Computed values

Crystal; Symmetry; System; Functional; Result
γ-gallium monoselenide; R3m, rhombohedral; substitutional W on the Se site (site 1 of 2), 1 of 14 replaced; rVV10; "total magnetic moment per cell 2 μ_B; maximum local spin moment 1.482 μ_B"
Zr2Ni3CuGa2; P3m1, trigonal; (11-20) surface, 6.1 Å thick film; r2SCAN+rVV10; mean density of states in a window of roughly ±0.2 eV centred on EF 0.817 states/eV per atom